First-principles data

Task: estimate the r²SCANh result for KAuCdS2 (P2/c) (uniaxially strained by +0.5% along [100]).
Answer: calculated bandgap energy 2.94 eV

Task: estimate the GW (G₀W₀@PBEsol) result for Zn6STe5 (P3m1).
Answer: calculated bandgap energy 1.30 eV

Q: What does PBEsol give for AuSnBi (Cm)?
A: The formation energy from the elements is -0.08 eV atom⁻¹.

Q: What does BEEF-vdW give for Ti2SiAsTe2 (P-4m2)?
A: The min. optical phonon freq. at Γ (imag. as negative) is 65.29 cm⁻¹.

Q: What does LDA give for HfCo3Si4 (Pm)?
A: The electronic density of states near the Fermi level (within about 0.2 eV) is 0.576 states/eV per atom.

Task: estimate the LDA result for In3Se3S (R-3m) (remark: doubtful: it includes the strain energy of another functional's geometry).
Answer: formation energy from the elements -0.47 eV atom⁻¹

Q: What does PBEsol give for MnFeF6 (R-3) (on the lattice of MnNiF6)?
A: The net magnetization is 0.88 μB/atom.

Q: What does AM05 give for PdNi8CuSn2 (P3m1) (remark: doubtful: it includes the strain energy of another functional's geometry)?
A: The formation energy from the elements is -0.05 eV atom⁻¹.